First-principles data

| formula | symmetry | functional | bulk modulus K [GPa] |
|---|---|---|---|
| MgIrRhAl | F-43m | MACE-MPA-0 (machine-learned potential) | 173 |
| SrYInSnO6 | R3 | MACE-MPA-0 (machine-learned potential) | 125 |
| CaPdZnGa | R3m | PET-OMAD-S (machine-learned potential) | 57 |
| strontium metaniobate | P-31m | PET-OMat-S+D3(BJ) (machine-learned potential) | 96 |